rhombohedral perovskite lanthanum aluminium oxide, Fe-for-Al substitution
functional: DD-RSH-CAM
remark: this method missed its lab check on levels
zero phonon line (hole capture at charge -1): 4.81 eV
relaxation energy (hole capture at charge -1): 1.13 eV
mean phonon energy (hole capture at charge -1): 81 meV
lower bound on the Huang Rhys factor (hole capture at charge -1): 14.1
classical barrier to nonradiative capture (hole capture at charge -1): 2.99 eV
emission peak if radiative (hole capture at charge -1): 3.68 eV

α-cristobalite SiO2(101) with 4.9 single silanols per nm², band of the C-C stretch of CH bonded to two C and Ru (mixed with the bend of CH bonded to two C and Ru; the higher in wavenumber of 2 such; 2 modes per cell) at the reacting site before the step O-Ru(C5H5)(CO)2* + H2O → O-Ru(OH)(CO)2* + CpH (earlier: RuCpEt(CO)2 binds at O-H and loses Et as C2H6), 1.6 nm² cell
functional: r2SCAN+rVV10
remark: such values missed their lab check in r2SCAN+rVV10
harmonic wavenumber (intensity-weighted mean): 1377 cm-1
harmonic wavenumber with D in place of H: 1336 cm-1

a-InGaO (In:Ga = 1:1), O atom (neighbours Ga at 1.87 Å (which has 4 O), Ga at 1.92 Å (5 O), Ga at 2.01 Å (5 O)), sample 7, generated by quenching, no defect introduced, smeared by 1 eV, energy axis anchored to the peak position measured for ZnO
functional: LAK with a full core hole on r2SCAN geometries
remark: not checked against measurements; a learned potential made the glass
peak cross-section of the O K-edge absorption (1st of 3 peaks): 1.25 Mb
peak cross-section of the O K-edge absorption (2nd of 3 peaks): 0.77 Mb
peak cross-section of the O K-edge absorption (3rd of 3 peaks): 0.53 Mb

amorphous In-Ga-Zn oxide (In:Ga:Zn = 10:1:1), In atom (neighbours O at 2.09, 2.10, 2.14, 2.17 and 2.49 Å; nearest metal Zn at 3.22 Å; 1.8 Å from the defect) at an O vacancy (charge +2; the missing O was bonded to 3 In; nearest metals In at 1.8 Å, In at 2.4 Å, In at 2.5 Å, In at 3.2 Å and In at 3.3 Å)
functional: HSE06 on r2SCAN geometries
remark: such values missed their lab check, which had only other elements; a learned potential made the glass
quadrupole coupling C_Q of ¹¹⁵In: -236 MHz
field-gradient asymmetry η: 0.37

Ta(NMe2)5 adsorbed on bare β-Si3N4(0001), molecularly adsorbed at 0.67 per nm²
functional: rev-vdW-DF2//r2SCAN+rVV10
remark: not checked against measurements; the surface is metastable, as it has a lower form; at best metastable, as a reacted form is lower in r2SCAN+rVV10
adsorption energy (negative if bound): -3.53 eV

single bismuth atom on the clean, distorted (100) face of cubic TaN
functional: rev-vdW-DF2
remark: a soft, vacancy-free slab, unlike the real crystal
distance to the nearest N atom (at its lowest site): 2.46 Å
height above the clean surface's outermost atom (at its lowest site): 1.93 Å
Bader charge (at its lowest site): -0.19 e
magnitude of its Hirshfeld spin moment (at its lowest site): 0.00 μB

copper monoiodide (CuI) in F4̄3m, no. 216, [110] tensile deformation with full transverse and shear relaxation
functional: r2SCAN
remark: past the first instability in r2SCAN
true tensile stress (at 17.5% tensile strain): 4.81 GPa
true tensile stress (at 20% tensile strain): 4.85 GPa
true tensile stress (at 22.5% tensile strain): 4.77 GPa
true tensile stress (at 25% tensile strain): 4.63 GPa

H-terminated 4H-SiC(0001) (one H per top Si) with 12.2 H per nm² replaced by Br, removal of one surface atom as SiBr(g), 0.98 nm² supercell
functional: RPBE//r2SCAN+rVV10
remark: not checked against measurements; a rebuilt layer, which a real surface needn't reach; an upper bound; on the hexagonally stacked one of this polytype's two terraces
removal energy (at the easiest site found, with any ligands taken from the surface): 3.89 eV

nickel disilicide (NiSi₂), (375) slab, fluorite structure, unreconstructed, vicinal to (111), terraces terminated by a complete Si-Ni-Si trilayer, most stable edge termination in PBEsol at mid-range chemical potentials, lowest-coordinated atom 5-fold Si, Si excess of 1 per period relative to bulk plus terraces
functional: PBEsol
remark: not checked against measurements
surface energy (chemical potentials midway between the pure elements' limits): 1.45 J/m2

luzonite Ga₀.₇₅Al₀.₂₅As in P4̄3m, no. 215, Bi-for-Al substitution, alloy with ordered site occupancies
functional: HSE06
distance from the Bi atom to its nearest neighbour, As (charge +2): 2.66 Å
displacement of the Bi atom from the lattice site (charge +2): 0.00 Å
distance from the Bi atom to its nearest neighbour, As (charge +1): 2.72 Å
displacement of the Bi atom from the lattice site (charge +1): 0.01 Å

reaction IrCp(CO)2* + O* → Ir(CO)2* + cyclo[CH(O)CHCHCHCH]* on Ir(211) precovered with 7.7 O per nm², supercell area of 1.82 nm²
functional: harmonic transition-state theory on rev-vdW-DF2
remark: this method missed its lab check on clean surfaces' barriers; an adsorbed state may be short-lived; a lower path, on which other bonds change too, may exist; only an estimate, as no saddle converged; may be too fast, as any rise to the separated fragments isn't counted
log10 of the forward rate constant in s⁻¹ (200 °C, per site at unit coverages): -12.7
log10 of the forward rate constant in s⁻¹ (300 °C, per site at unit coverages): -8.1
log10 of the forward rate constant in s⁻¹ (400 °C, per site at unit coverages): -4.9

reaction Ru(acac)3* → Ru(CH₃C(O)CHC(CH₂)O)(acac)2* + H* on Ru(0001) predosed with 15.7 Zn per nm², 1.59 nm² cell, acac: acetylacetonate
functional: harmonic transition-state theory on RPBE//rev-vdW-DF2
remark: may be too fast, as any rise to the separated fragments isn't counted; the reactant is unbound in this method, so this means little
log10 of the forward rate constant in s⁻¹ (200 °C): -18.6
log10 of the forward rate constant in s⁻¹ (300 °C): -13.2
log10 of the forward rate constant in s⁻¹ (400 °C): -9.4

wurtzite aluminium nitride in P6₃mc, no. 186, Zr–Ti complex (Zr_Al–Ti_Al), energetically preferred configuration in each charge state
functional: HSE06
remark: not checked against measurements
relaxation volume (charge +1, Fermi level at the valence band top): 12.4 Å³
relaxation volume (charge +1, Fermi level at the conduction band bottom): 19.4 Å³
slope of the formation energy with tensile biaxial strain in the (001) plane (charge +1, Fermi level at the valence band top): -281 meV/%
slope of the formation energy with tensile strain under uniaxial stress along [100] (charge +1, Fermi level at the valence band top, minimum over orientations): -114 meV/%
slope of the formation energy with tensile strain under uniaxial stress along [100] (charge +1, Fermi level at the valence band top, maximum over orientations): -93 meV/%

reaction Al(N(CH3)2)(dmap)* → Al(N(CH3)2)* + dmap* on Al-terminated NiAl(100), dmap: 1-dimethylamino-2-propoxide
functional: harmonic transition-state theory on rev-vdW-DF2
remark: this method missed its lab check on barriers; only an estimate, as no saddle converged
log10 of the forward rate constant in s⁻¹ (200 °C): 3.5
log10 of the forward rate constant in s⁻¹ (300 °C): 5.3
log10 of the forward rate constant in s⁻¹ (400 °C): 6.6
log10 of the backward rate constant in s⁻¹ (300 °C, per site at unit coverages): 4.8

amorphous multicomponent oxide with In, Ga and Zn cations in a mole ratio of 1:4:1, O atom (bonded to 1 In and 2 Ga; 3.03 Å from the defect) at interstitial H (charge +1; as a hydroxyl; nearest metals Ga at 2.4 Å, Ga at 2.4 Å, Ga at 2.8 Å, Zn at 3.0 Å and Ga at 3.1 Å)
functional: r2SCAN
remark: such values missed their lab check; a learned potential made the glass
quadrupole coupling C_Q of ¹⁷O: 5.33 MHz
field-gradient asymmetry η: 0.60

C in Fd-3m, B on C's site next to Mg on C's site, charge +1, spin 1, about C3v symmetry, nucleus: B with 3 C at 1.53 Å and 1 Mg at 1.87 Å, part of the defect, 3.26 Å from the atom with the most spin
functional: DD-PBE0 on HSE06 geometries
isotropic ¹¹B hyperfine coupling a: -5.54 MHz
axial ¹¹B hyperfine coupling b (A∥ = a + 2b): 0.16 MHz
quadrupole coupling eQVzz/h of ¹¹B: 4.78 MHz
net spin on the atom (in its Voronoi cell): -0.002 electrons

ScAl₂ in Fd3̄m, no. 227, free-standing 0.8 nm diameter [110] nanowire, 15 atoms per unit cell, composition Al₁₀Sc₅, T = 300 K, transport along the wire axis
functional: RPBE on rescaled r2SCAN geometries
remark: not checked against measurements
ballistic conductance: 2.11 G₀
ballistic conductance per cross-sectional area: 0.317 ×10¹⁵ S/m²
ratio to the bulk's ballistic conductance per area: 0.595
ratio to the bulk's conductivity (at the same constant relaxation time): 0.336
share of the ballistic conductance in the majority spin channel: 42 %

amorphous In-Zn oxide (In:Zn = 1:1), Zn atom (neighbours O at 1.93 and 1.95 Å; nearest metal Zn at 2.69 Å; 3.19 Å from the defect) with the most spin in its sphere at an O vacancy holding one H (charge 0; as H on metal; the missing O was bonded to 1 In and 2 Zn; nearest metals Zn at 1.8 Å, Zn at 1.9 Å, In at 2.7 Å, Zn at 3.2 Å and Zn at 3.7 Å)
functional: HSE06 on r2SCAN geometries
remark: a learned potential made the glass; this form is never the stable one in HSE06
net s spin on the atom (in its PAW sphere): 0.147 electrons
net p spin on the atom (in its PAW sphere): 0.074 electrons
net d spin on the atom (in its PAW sphere): -0.007 electrons

interstitial H in amorphous In2O3 (in cells of 150 atoms), q = +1, O–H group with O–In = 2.09, 2.14 Å and H···O = 1.62 Å to the next O
functional: r2SCAN
remark: a learned potential made the glass; this method's wavenumbers just missed their lab check
harmonic O-H stretch wavenumber: 2876 cm-1
O-H bond length: 1.007 Å
Bader charge of H: 0.60 e

O vacancy with added H near the interface of SiO₂ on the polar faces of 4H-SiC, in a-SiO₂ 5.0 Å from interface 1, the Si-face 4H-SiC(0001)/a-SiO₂ interface
functional: r2SCAN
remark: one site in one model; one charge is only metastable; the passivant doesn't stay bonded at the defect; its depth differs with its charge; the same calculation in HSE06 missed its lab check
transition level above valence band of 4H-SiC (+3/+2): -0.22 eV
transition level above valence band of 4H-SiC (+3/+1): -1.31 eV
transition level above valence band of 4H-SiC (+2/+1): -2.40 eV

a-InGaO (In:Ga = 3:1), O atom (bonded to 4 In; 2.82 Å from the defect) at an O vacancy holding two H (charge +2; as one H on metal and a hydroxyl; the missing O was bonded to 4 In; nearest metals In at 2.2 Å, In at 2.2 Å, In at 2.2 Å, In at 2.7 Å and In at 3.8 Å)
functional: LAK on r2SCAN geometries
remark: such values missed their lab check; a learned potential made the glass
quadrupole coupling C_Q of ¹⁷O: -3.02 MHz

gaseous IrFCl, name: chlorofluoroiridium
functional: binary-encounter-Bethe (BEB) theory on G0W0 levels//ωB97X-D3(BJ)
remark: not checked against measurements
total electron-impact ionization cross section at 100 eV: 9.90 Å²
total electron-impact ionization cross section at 200 eV: 8.20 Å²
total electron-impact ionization cross section at 500 eV: 5.00 Å²
total electron-impact ionization cross section at 1000 eV: 3.08 Å²

the gas-phase abstraction Cu(P(CH3)3)Cp + Cl → Cu(P(CH2)(CH3)2)Cp + HCl
functional: ωB97M-V//ωB97X-D3(BJ)
remark: this method missed its lab check on transition metals' reaction enthalpies
reaction enthalpy at 298 K: -9.6 kJ/mol
Gibbs energy of reaction at 100 °C and 1 bar: -23.4 kJ/mol
Gibbs energy of reaction at 200 °C and 1 bar: -27.3 kJ/mol
Gibbs energy of reaction at 300 °C and 1 bar: -31.3 kJ/mol
Gibbs energy of reaction at 400 °C and 1 bar: -35.3 kJ/mol

a-InGaO (In:Ga = 2:1), Ga atom (bonded to 4 O; 3.53 Å from the defect) at an O vacancy (charge 0; the missing O was bonded to 1 In and 2 Ga; nearest metals Ga at 1.5 Å, In at 2.1 Å, Ga at 2.1 Å, In at 3.0 Å and In at 3.5 Å)
functional: LAK on r2SCAN geometries
remark: such values missed their lab check; a learned potential made the glass; the sign means little, as η is near 1
quadrupole coupling C_Q of ⁷¹Ga: 12.1 MHz